DFT results

Task: estimate the one-shot HSE06 on r2SCAN+rVV10 orbitals and geometries result for a free-standing (001) film of 6 cation layers cut from monoclinic (P21/c) ZrO2 (with 2 × (O added as a peroxide) on each face per 27 Å² cell) (remark: not checked against measurements).
Answer: surface energy (mean of both faces, relative to the crystal and free O2 at 0 K) 2.0 J/m2, energy relative to the bulk monoclinic (P21/c) phase and free O2 at 0 K 556.5 meV per cation, energy change from the bare film (per O added as a peroxide, taking up O2, negative if favorable) 0.433 eV and change in ionisation energy from the bare film (from the bulk band edge, mean of both faces) 1.19 eV

Q: What does one-shot HSE06 on r2SCAN+rVV10 orbitals and geometries give for a freestanding HfO2 membrane with (001) faces and 12 cation layers, derived from the polar oIII polymorph (Pca2_1) (polar axis c, with 2 H2O taken up on each face and 1 × (H⁺ taken off on the positive face and H⁺ added on the negative face) per 26 Å² cell) (remark: not checked against measurements)?
A: The surface energy (mean of both faces, relative to the crystal and free H2O at 0 K) is -0.1 J/m2, the energy relative to the bulk monoclinic (P21/c) phase and free H2O at 0 K is 61.0 meV per cation and the energy of the crystal that it was cut from relative to the bulk monoclinic (P21/c) phase is 71.9 meV per cation.

Task: estimate the PBEsol on r2SCAN+rVV10 geometries result for an M-phase (P21/c) Hf0.5Zr0.5O2 (111) film with 5 layers of metal ions and vacuum on both sides (Hf and Zr in alternate planes, with 2 H2O taken up on each face per 49 Å² cell) (remark: the same calculation in r2SCAN+rVV10 missed its lab check).
Answer: surface energy (mean of both faces, relative to the crystal and free H2O at 0 K) 0.3 J/m2 and energy change from the bare film (per H2O taken up, negative if favorable) -1.606 eV